Calculated properties

formula	system	functional	remark	result
rutile TiO2 with 2 Gd for Ti and 1 O vacancy in 12 formula units	lowest arrangement found, stress-free, space group P1, the ideal rutile cell's axes a ≤ b, single domain at 0 K and fixed strain	LDA	the same calculation in r2SCAN+rVV10 missed its lab check; the rutile cell is partly reconstructed; the rutile cell can't hold a distortion that may lower it; the cell is polar, so this may be a frozen ferroelectric's response; undoped rutile TiO2 comes out much too soft	mean static permittivity 58.8; static permittivity along a 32.1; static permittivity along b 30.6; static permittivity along c 114
polar orthorhombic (Pca21) HfO₂ with Sc on 18.8% of the cation sites and compensating vacancies on 4.69% of the O sites	σ = 0, single SQS configuration, Hf₂₆Sc₆O₆₁	PBEsol	the polar phase is strongly distorted; a more distorted form of the stress-free polar phase is lower	mean static permittivity (at fixed strain) 26.9; static permittivity along the long axis a (at fixed strain) 21.3; static permittivity along b (at fixed strain) 25.1; static permittivity along the polar axis c (at fixed strain) 34.3
anatase TiO2 with 2 Gd for Ti and 1 O vacancy in 8 formula units	lowest arrangement found, stress-free, space group P1, the ideal anatase cell's axes a ≤ b, single domain at 0 K and fixed strain	LDA	the same calculation in r2SCAN+rVV10 missed its lab check; the anatase cell is probably only metastable; the anatase cell is partly reconstructed	mean static permittivity 25.8; static permittivity along a 24.5; static permittivity along b 27.2; static permittivity along c 25.8
beryllium-doped Hf₀.₅Zr₀.₅O₂, monoclinic P21/c polymorph, 3.12% cation-site substitution, 1.56% of O sites vacant as compensation	in-plane lattice fixed to the polar phase's (111) plane at 0% biaxial strain, most stable orientation of this phase, one Zr₁₆Hf₁₅BeO₆₃ special quasirandom structure	r2SCAN+rVV10	not checked against measurements; the monoclinic phase is strongly distorted	mean static permittivity (at fixed strain) 27.1; static permittivity normal to the film (at fixed strain, with its long axis at about 55° to the film's normal, its twofold axis at about 55° to the film's normal and the normal within its acute angle) 24.2; mean optical permittivity 4.66; lowest principal static permittivity (at fixed strain) 17.9; middle principal static permittivity (at fixed strain) 24.2; highest principal static permittivity (at fixed strain) 39.2